DFT results

1. CaZn2P2 (P-3m1): DFT (r2SCAN) density 4.08 g/cm³, energy above competing phases -105 meV/atom, cohesive energy 3.21 eV/atom
2. BaRe2O8 (barium perrhenate) (P-3m1, #164): DFT (r2SCAN) density 5.17 g/cm³, energy above competing phases 39 meV/atom, cohesive energy 5.79 eV/atom [expt.: BaRe2O8 (phase not stated): density 5.91 g/cm³]
3. AlHf15N8 (Imm2, #44): DFT (r2SCAN) density 12.86 g/cm³, energy above competing phases 149 meV/atom, cohesive energy 6.97 eV/atom, states at Fermi level 0.39 per eV per atom
4. zinc-blende AlAs (F-43m): r²SCAN+rVV10 density 3.73 g/cm³, energy above competing phases -606 meV/atom, cohesive energy 4.01 eV/atom [expt.: density 3.76 g/cm³ (zincblende, calculated from lattice parameter), cohesive energy 178.1 kcal/mol (atomization energy per formula unit)]
5. InTe2Se (P21/c, #14): r²SCAN+rVV10 density 5.93 g/cm³, energy above competing phases 77 meV/atom, cohesive energy 2.88 eV/atom
6. Hf2Pd2Au (Cmcm, #63): DFT (r2SCAN) density 14.30 g/cm³, energy above competing phases 33 meV/atom, cohesive energy 5.62 eV/atom, states at Fermi level 0.51 per eV per atom
7. CaThN2 (R-3m): DFT (r2SCAN) density 7.40 g/cm³, energy above competing phases 14 meV/atom, cohesive energy 6.03 eV/atom
8. EuGdCuO4 (I4mm, #107): r²SCAN+U+rVV10 density 8.16 g/cm³, energy above competing phases -1 meV/atom
9. Ge2Te (Cmcm, #63): rVV10 density 5.14 g/cm³, energy above competing phases 88 meV/atom, states at Fermi level 0.19 per eV per atom
10. AgCuAl2Te4 (I-4, #82): DFT (r2SCAN) density 5.27 g/cm³, energy above competing phases 7 meV/atom, cohesive energy 3.30 eV/atom
11. ordered Mg0.8Zn0.2O (I4/m, #87): DFT (r2SCAN) density 4.30 g/cm³, energy above competing phases 17 meV/atom, cohesive energy 4.94 eV/atom
12. Sr3Sn4Sb (I4/mcm, #140): r²SCAN+rVV10 density 5.66 g/cm³, energy above competing phases 1 meV/atom, cohesive energy 3.58 eV/atom, states at Fermi level 0.53 per eV per atom
13. AgMg2InSe4 (Cm, #8): DFT (r2SCAN) density 4.50 g/cm³, energy above competing phases 27 meV/atom, cohesive energy 3.33 eV/atom
14. CsGeTaS5 (P-1, #2): DFT (r2SCAN) density 4.12 g/cm³, energy above competing phases -14 meV/atom, cohesive energy 4.41 eV/atom [expt.: density 4.363 g/cm³ (triclinic, calculated from X-ray cell)]
15. Ba3Ti2O6 (I4/mmm): DFT (r2SCAN) density 5.80 g/cm³, energy above competing phases 49 meV/atom, cohesive energy 6.04 eV/atom, states at Fermi level 0.29 per eV per atom
16. Lu12Y11MoO26(O2)11 (Cm): HSEsol density 7.49 g/cm³, energy above competing phases 76 meV/atom
17. Pt5Cu2Sn (Pbam, #55): DFT (r2SCAN) density 16.91 g/cm³, energy above competing phases 30 meV/atom, cohesive energy 5.19 eV/atom, states at Fermi level 0.62 per eV per atom
18. Mo24ZnSi7 (Im-3, #204): DFT (r2SCAN) density 9.11 g/cm³, energy above competing phases -4 meV/atom, cohesive energy 5.59 eV/atom, states at Fermi level 0.44 per eV per atom
19. LaSnGe (Cmcm, #63): DFT (r2SCAN) density 6.64 g/cm³, cohesive energy 4.43 eV/atom, states at Fermi level 0.464 per eV per atom
20. Zr2CoAs (P21/m, #11): DFT (r2SCAN) density 7.41 g/cm³, energy above competing phases 22 meV/atom, cohesive energy 5.57 eV/atom, states at Fermi level 0.59 per eV per atom
21. Hf2Zr3N4 (C2/m, #12): DFT (r2SCAN) density 9.59 g/cm³, energy above competing phases 40 meV/atom, cohesive energy 7.19 eV/atom, states at Fermi level 0.39 per eV per atom
22. Hg2NpO4 (C2/c, #15): r²SCAN+rVV10 density 9.69 g/cm³, energy above competing phases 45 meV/atom, cohesive energy 4.34 eV/atom
23. Ca3Ga2P4 (C2/c, #15): r²SCAN+rVV10 density 3.21 g/cm³, energy above competing phases -2 meV/atom, cohesive energy 4.04 eV/atom [expt.: density 3.174 g/cm³ (monoclinic, single crystal, 200 K, X-ray density)]
24. Pb8Ti8O23 (Pm, #6): r²SCAN+U density 7.68 g/cm³, energy above competing phases 69 meV/atom